First-principles data

* In3PAs2 (Imm2), (010) surface, 6.3 Å film: PET-OMAD-S (machine-learned potential) E_surf 0.6 J/m²
* YAlO3 (R-3c), (11-20) surface, 7.9 Å thick: PET-OMat-S (machine-learned potential) E_surf 1.2 J/m²
* CdTe, (110) surface, 13.8 Å thick: PET-MAD-S 1.6 (machine-learned potential) E_surf 0.3 J/m²
* InGaSbAs (P3m1), (11-20) surface, 6.4 Å thick: LDA E_surf 0.5 J/m²
* Ta5NbN6 (P-62m), (10-10) surface, 13.5 Å thick: PBEsol E_surf 3.5 J/m²
* Al2CTe (R3m), (11-20) surface, 5.4 Å thick: PBEsol E_surf 0.8 J/m²
* TiO2 (Pnma), (001) surface, 13.6 Å thick: PBE E_surf 0.7 J/m²; vs experiment: TiO2 (rutile, P42/mnm): mean surface energy 2.2 J/m² (surface enthalpy)
* Si3C2Ge (Imm2), (100) surface, 8.1 Å thick: MACE-MPA-0 (machine-learned potential) E_surf 1.3 J/m²